Calculated properties

| Formula | Space group | Case | Method | Remark | Result | expt. |
|---|---|---|---|---|---|---|
| rock-salt ZrC | Fm-3m | (001) surface, 11.8 Å film | WC | - | theoretical electronic band gap 0.00 eV | - |
| orthorhombic Cd₃SSeTe(100) | #44 | d_slab = 6.6 Å | MACE-MPA-0 (machine-learned potential) | - | specific surface energy 0.26 J m-2 | - |
| cubic CdO(110) | #216 | d_slab = 10.7 Å | DFT-LDA | - | theoretical minimum direct energy gap 0.399 eV | bulk CdO (rocksalt, Fm-3m): smallest direct gap = 2.3 eV (optical band gap) |
| monoclinic VSrN₂(010) | #14 | d_slab = 11.0 Å | DFT (PBEsol) | - | specific surface energy 1.52 J m-2 | - |
| tetragonal Lu₂Si₃N₄O₃ | #113 | - | DFT (PBE) | - | lattice parameter along the a axis 7.586 Å; c-axis length 4.889 Å; crystallographic density D_x 6.354 g/cc; average nearest-neighbour interatomic distance 1.794 Å; minimum interatomic distance 1.653 Å | - |
| 2H-WTe₂ | - | - | rev-vdW-DF2 | - | lattice parameter along the a axis 3.536 Å; c-axis length 14.12 Å; crystallographic density D_x 9.539 g/cc; average nearest-neighbour interatomic distance 2.737 Å; mean interlayer d-spacing 7.059 Å | WTe2 (Pmn21): density = 9.43 g/cm³ |
| monoclinic MgSiO₃ | #12 | - | HSE06@PBE | - | theoretical electronic band gap 6.56 eV | MgSiO3 (enstatite, Pbca): band gap = 8.8 eV (300 K, normal-incidence specular reflectance) |
| tetragonal Re₃W₄ | #107 | Ta substituting for W (site 2 of 4), 12.5% Ta doping | DFT-LDA | - | average DOS within approximately ±0.4 eV of the Fermi level 0.768 states/eV per atom | - |
| baddeleyite-type NbNO | P21/c | (001) surface, 5.1 Å film | DFT-LDA | - | ionization potential 6.60 eV | - |
| monoclinic Ni₅Pt | #12 | - | SevenNet-l3i5 (machine-learned potential) | without LO-TO splitting | ω_max(Γ) 276 1/cm | - |
| monoclinic GaCuSSe(010) | #9 | d_slab = 7.8 Å | DFT-LDA | - | theoretical electronic band gap 1.10 eV | bulk GaCuSSe (I-42d): optical gap = 1.92 eV (temperature not clearly stated, probably 77 K, absorption) |
| cubic MnV(110) | #221 | d_slab = 8.1 Å | WC | doubtful: it includes the strain energy of another functional's geometry | specific surface energy 3.43 J m-2 | - |
| rhombohedral Sr₂BN₂Br | #166 | S substituting for Br, 1 out of 4 | DFT-LDA | - | theoretical largest E_g near the Fermi energy 2.559 eV; theoretical energy of the lowest unoccupied state relative to the highest occupied state 0.000 eV | - |
| orthorhombic Al₂Sc₃N₅(010) | #71 | d_slab = 8.9 Å | DFT (PBE) | - | average nearest-neighbour interatomic distance 2.118 Å; film thickness (nucleus to nucleus) 6.707 Å; minimum interatomic distance 2.048 Å | - |
| B20 MnSi(001) | - | d_slab = 4.5 Å | MACE-MPA-0 (machine-learned potential) | - | specific surface energy 1.83 J m-2 | - |
| rhombohedral PtTe(112̄0) | #166 | d_slab = 7.9 Å | PW91 | - | average DOS within approximately ±0.2 eV of the Fermi level 0.486 states/eV per atom | - |
| NbMoB4 | P6/mmm | (11-20) surface, 9.2 Å film | DFT (PBEsol) | - | average nearest-neighbour interatomic distance 1.959 Å; film thickness (nucleus to nucleus) 7.730 Å; minimum interatomic distance 1.721 Å | - |
| cubic TiZrBa₂O₆ | #225 | neutral Ba vacancy, pure-element reservoirs, 40-atom supercell | r2SCAN meta-GGA | - | E_f 9.69 eV | - |
| monoclinic Al₄CuNiPt₂ | #5 | - | DFT-LDA | - | average DOS within approximately ±0.4 eV of the Fermi level 0.297 states/eV per atom | - |
| tetragonal GaIn₂P₃(100) | #119 | d_slab = 8.1 Å | RPBE | doubtful: it includes the strain energy of another functional's geometry | specific surface energy 0.50 J m-2 | - |
| cubic TlMoCs₂F₆(110) | #225 | d_slab = 10.1 Å | r2SCAN meta-GGA | - | specific surface energy 0.27 J m-2 | - |
| RuRh | R-3m | neutral Ru vacancy, 32-atom cell | TPSS | - | average DOS within approximately ±0.4 eV of the Fermi level 1.187 states/eV per atom | - |
| orthorhombic Ti₂CN(010) | #65 | d_slab = 10.6 Å | DFT (PBEsol) | - | specific surface energy 1.66 J m-2 | - |
| orthorhombic Mo₂Ti₂CN(100) | #44 | d_slab = 6.3 Å | r2SCAN meta-GGA | - | theoretical electronic band gap 0.00 eV | - |